compound	space group	system	functional	calculated band gap [eV]
Hg2AuAg3O8	No. 2	-	GW (G0W0@HSE06)	2.24
Al2NP	No. 160	-	SCAN	0.00
HfWMn4	F-43m	on the lattice of TiWMn4	HSE06 hybrid DFT	0.00
InSb3S2Te4	No. 6	+2% biaxial strain in the (001) plane	HSE06+D3	0.58
Cd2SrF6	No. 12	-	DFT (PBEsol)	3.69
Rb2GeClBr5	I4mm	on the lattice of Cs2GeClBr5	TASK	2.10
AlCr2TiC2	No. 194	+3.38% shear strain between [11-20] and [0001]	HSE06 hybrid DFT	0.00
HgInLaS3	No. 63	-	r²SCANh	1.24